When NO on amorphous HfO2 with fluorine at 6.7 per nm² (non-dissociative adsorption, θ = 0.84 nm⁻²) is calculated with HSE06-D3//r2SCAN+rVV10 (remark: not checked against measurements; one small patch, and a learned potential made the glass; the surface is metastable, as it has a lower form), the E_ads (negative for stable adsorption) is -0.45 eV.
We ran r2SCAN+rVV10 in VASP on Hf(NEtMe)4 adsorbed on bare GaN(10-10) (coverage 0.55 per nm², intact) (remark: not checked against measurements; partly dissociated, with a bond stretched by over 18%) and found that its E_ads (negative for stable adsorption) is -4.62 eV.
When SiF4(ads) on Ir(100) is calculated with RPBE//rev-vdW-DF2 (remark: the same calculation in rev-vdW-DF2 missed its lab check), the adsorption energy (negative values indicate binding) is 0.11 eV and the E_f [HF(g)/SiH4(g)/H2(g) reference] is -4.53 eV.
When Al(C2H5)2(acac) adsorbed on Al/Cu-terminated θ-CuAl2(101) (acac: acetylacetonate) is calculated with RPBE//rev-vdW-DF2 (remark: the same calculation in rev-vdW-DF2 missed its lab check), the adsorption energy (negative values indicate binding) is 0.70 eV and the reaction energy to form it from solid aluminum and gaseous CH4, H2O and H2 is 8.42 eV.
We ran r2SCAN+rVV10//rev-vdW-DF2 on CH3CHCH2/PtSi(011) (b < a < c setting, Si-terminated) with 12.7 Pt/nm² preadsorbed (slab area 1.58 × 10⁻¹⁴ cm² per cell) (remark: the same calculation in rev-vdW-DF2 missed its lab check on clean surfaces; the surface itself rearranges; the layer rearranges into a lower form than its reference; the layer has a lower arrangement that the search missed; the layer is metastable) and found that its adsorption energy (negative values indicate binding) is -1.58 eV.
We ran optB88-vdW//rev-vdW-DF2 on NiCp2 adsorbed on Al-terminated Ni2Al3(10-11) (remark: the same calculation in rev-vdW-DF2 missed its lab check) and found that its adsorption energy (negative values indicate binding) is -1.95 eV and its formation energy (reference species: Ni(s), CH4(g), H2(g)) is 10.91 eV.
When SiH2Cl2 adsorbed on a silicon-terminated NbSi2(10-12) slab precovered with 6.5 bromine atoms per nm² (slab area 1.53 × 10⁻¹⁴ cm² per cell) is calculated with r2SCAN+rVV10//rev-vdW-DF2 (remark: the same calculation in rev-vdW-DF2 missed its lab check on clean surfaces; the surface itself rearranges; an adsorbed state may be short-lived), the adsorption energy (negative values indicate binding) is -0.37 eV.
When H2 adsorbed on Al/Co-terminated CoAl(110) precovered with 14.3 Al per nm² (0.91 nm² cell) is calculated with r2SCAN+rVV10//rev-vdW-DF2 (remark: the same calculation in rev-vdW-DF2 missed its lab check on clean surfaces; an adsorbed state may be short-lived; the slab's lower magnetic state isn't used), the adsorption energy (negative values indicate binding) is -0.05 eV.
When GaMe3 adsorbed on α-quartz SiO2(10-10) with 7.6 vicinal silanols per nm² (non-dissociative adsorption, θ = 0.76 nm⁻²) is calculated with rev-vdW-DF2//r2SCAN+rVV10 (remark: the same calculation in r2SCAN+rVV10 missed its lab check), the E_ads (negative for stable adsorption) is -0.57 eV.
When N2H4 adsorbed on the (10-15) surface of ruthenium precovered with 1.2 dmpd per nm² (1.69 nm² cell, dmpd: 2,4-dimethylpentadienyl) is calculated with r2SCAN+rVV10//rev-vdW-DF2 (remark: the same calculation in rev-vdW-DF2 missed its lab check on clean surfaces), the adsorption energy (negative values indicate binding) is -1.76 eV.
We ran RPBE-D3//r2SCAN+rVV10 on EtSH adsorbed on Ge(100)-(2×1), with one SH and one H on each dimer, and every SH on the same side of the row (coverage 0.78 per nm², intact) (remark: not checked against measurements) and found that its E_ads (negative for stable adsorption) is -0.40 eV.
We ran rev-vdW-DF2 on CH3CHCH2(ads) on Rh(100) (remark: this method missed its lab check) and found that its adsorption energy (negative values indicate binding) is -1.43 eV and its E_f (vs. CH4(g), H2(g)) is 1.40 eV.
We ran RPBE//rev-vdW-DF2 on Ni(CH2CHCH2)2 adsorbed on the CH2CHCH2-precovered Si-terminated NiSi2(111) surface (5.2 CH2CHCH2/nm²) (slab area 1.15 × 10⁻¹⁴ cm² per cell) (remark: the same calculation in rev-vdW-DF2 missed its lab check on clean surfaces; the surface itself rearranges; it may split as it lands; the layer has a lower arrangement that the search missed; the search may have missed a lower arrangement of the layer) and found that its adsorption energy (negative values indicate binding) is 0.32 eV.
When CH2CHNH2 surface species on a NiAl(100) slab with aluminum termination is calculated with rev-vdW-DF2 (remark: this method missed its lab check), the adsorption energy (negative values indicate binding) is -2.59 eV and the E_f [CH4(g)/NH3(g)/H2(g) reference] is 0.21 eV.
When HNMe2 adsorbed on bare amorphous Al2O3 (coverage 0.90 per nm², intact) is calculated with HSE06-D3//r2SCAN+rVV10 (remark: not checked against measurements; one small patch, and a learned potential made the glass), the E_ads (negative for stable adsorption) is -1.88 eV.
When MoF6 on Si0.5Ge0.5(100) whose Si–Ge dimers carry OH on Si and H on Ge, alternating sides along the row (non-dissociative adsorption, θ = 0.82 nm⁻²) is calculated with r2SCAN+rVV10 (remark: not checked against measurements; the gap nearly closes, so it's sensitive to the cell and method; one random arrangement of the alloy; at best metastable, as a reacted form is lower in r2SCAN+rVV10), the E_ads (negative for stable adsorption) is -0.96 eV.
When O2 adsorbed on hydroxylated tetragonal SrTiO3(001), SrO-terminated, with 3.3 OH bridging two Sr and 3.3 lattice OH per nm² (non-dissociative adsorption, θ = 0.83 nm⁻²) is calculated with ωB97M-V//r2SCAN+rVV10 (remark: not checked against measurements; the real surface's reconstruction is left out; the surface is metastable, as it has a lower form), the E_ads (negative for stable adsorption) is -0.19 eV.
When Al(CH3)3 adsorbed on Mo(321) already carrying 3.6 N(CH3)2 adsorbates per square nanometre (slab area 1.11 × 10⁻¹⁴ cm² per cell) is calculated with r2SCAN+rVV10//rev-vdW-DF2 (remark: the same calculation in rev-vdW-DF2 missed its lab check on clean surfaces; the layer rearranges into a higher form than its reference, and a lower one may exist; an adsorbed state may be short-lived; it may split as it lands), the adsorption energy (negative values indicate binding) is -1.06 eV and the change in adsorption energy relative to the clean surface (positive = weaker binding) is 1.78 eV.
We ran optB88-vdW//rev-vdW-DF2 on NiI2 adsorbed on the (010) surface of NiSi with mixed Ni/Si termination (lattice parameters b < a < c) (remark: the same calculation in rev-vdW-DF2 missed its lab check) and found that its adsorption energy (negative values indicate binding) is -4.32 eV and its formation energy (reference species: Ni(s), HI(g), H2(g)) is -3.59 eV.
When CH3* on Co/Si-terminated CoSi(100) precovered with 3.4 CO/nm² (slab area 1.17 × 10⁻¹⁴ cm² per cell) is calculated with RPBE//rev-vdW-DF2 (remark: the same calculation in rev-vdW-DF2 missed its lab check on clean surfaces), the adsorption energy (negative values indicate binding) is -1.90 eV and the change in adsorption energy relative to the clean surface (positive = weaker binding) is -0.12 eV.
We ran rev-vdW-DF2//r2SCAN+rVV10 on AsH3 adsorbed on bare wurtzite-phase ZnO(10-10) (non-dissociative adsorption, θ = 0.75 nm⁻²) (remark: not checked against measurements) and found that its E_ads (negative for stable adsorption) is -0.75 eV.
When HCl adsorbed on a silicon-terminated Mo3Si(110) slab precovered with 11.8 oxygen atoms per nm² (slab area 1.35 × 10⁻¹⁴ cm² per cell) is calculated with RPBE//rev-vdW-DF2 (remark: the same calculation in rev-vdW-DF2 missed its lab check on clean surfaces; the surface itself rearranges; an adsorbed state may be short-lived; the layer has a lower arrangement that the search missed), the adsorption energy (negative values indicate binding) is 0.10 eV and the change in adsorption energy relative to the clean surface (positive = weaker binding) is -0.02 eV.
We ran r2SCAN+rVV10 on a freestanding WS2 monolayer with adsorbed MoF6 (non-dissociative adsorption, θ = 0.72 nm⁻²) (remark: not checked against measurements; the gap nearly closes, so it's sensitive to the cell and method) and found that its E_ads (negative for stable adsorption) is -0.34 eV.
We ran vdW-DF2 on PH3/TaC(100), clean surface (non-dissociative adsorption, θ = 0.78 nm⁻²) (remark: the same calculation in r2SCAN+rVV10 missed its lab check) and found that its E_ads (negative for stable adsorption) is -0.69 eV.